DFT results

[revPBE+D3(BJ)] (11-20)-oriented zinc silicon nitride surface in P3m1, 6.1 Å thin film: E_vac − E_CBM = 3.88 eV
[HSE06] (0001)-oriented trigonal tellurium surface in P3121, 6.0 Å thin film: E_vac − E_CBM = 4.80 eV; vs lab value: Te (P3121): electron affinity = 4.44 eV (298 K)
[HSE06] Zn2PBr in R3m, sheet, 1 layer (remark: doubtful): E_vac − E_CBM = 3.30 eV
[LDA] (11-20)-oriented MgCdTe2 surface in P3m1, 9.1 Å thin film: E_vac − E_CBM = 3.87 eV
[PBEsol] (110)-oriented Cs2NiO2 surface in I4/mmm, 6.2 Å thin film: E_vac − E_CBM = 2.40 eV
[PBE] (100)-oriented TeSe surface in C2, 5.6 Å thin film: E_vac − E_CBM = 5.07 eV
[PBEsol] (0001)-oriented beta-silicon nitride surface, 7.3 Å thin film: E_vac − E_CBM = 3.93 eV; vs lab value: Si3N4 (amorphous): electron affinity = 2 eV
[LDA] Ge2CO2 in I-4m2, isolated sheet, 1 monolayer: E_vac − E_CBM = 6.34 eV
[PBE] zinc-blende AlP in F-43m, (110) surface, 9.7 Å film: E_vac − E_CBM = 4.67 eV
[r2SCAN] (100)-oriented Pb5Se4Te surface in C2/m, 12.6 Å thin film: E_vac − E_CBM = 3.84 eV
[revPBE+D3(BJ)] InSbSeTe2 in R3m, sheet, 2 layers: E_vac − E_CBM = 4.80 eV
[rev-vdW-DF2] WMoO6 in Pmn21, isolated sheet, 2 ML: E_vac − E_CBM = 7.81 eV
[LDA] (100)-oriented Y2ScInN4 surface in I4/mmm, 4.8 Å thin film: E_vac − E_CBM = 2.96 eV
[LDA] TiSSe in P63mc, isolated sheet, 1 monolayer (remark: doubtful): E_vac − E_CBM = 6.03 eV
[HSE06] platinum disulfide in P-3m1, isolated sheet, 1 monolayer: E_vac − E_CBM = 4.37 eV
[revTPSS] sodium hydroxide, isolated sheet: E_vac − E_CBM = 1.21 eV